Simulation summary

compound, symmetry, method, a-axis lattice constant [angstrom], unit cell dimension b [angstrom], c [angstrom], density ρ [g cm⁻³], mean nearest-neighbour (NN) spacing [angstrom], separation of the closest pair of atoms [angstrom]
Ti2Sn intermetallic, "Cmcm, #63", DFT (r2SCAN), 3.604, 13.80, 4.416, 6.486, 2.865, 2.863